| compound | symmetry | case | method | computed largest energy gap near the Fermi level [eV] | computed E$_{LUMO}$ − E$_{HOMO}$ [eV] | cell spin magnetic moment [μ_B] | largest local spin magnetic moment μ$_{spin}$ [μ_B] |
|---|---|---|---|---|---|---|---|
| SrBa$_{2}$Cl$_{6}$ | Immm | La dopant on a Sr site, 1 of 4 replaced | HSE06 | 5.512 | 1.019 | 1 | 0.462 |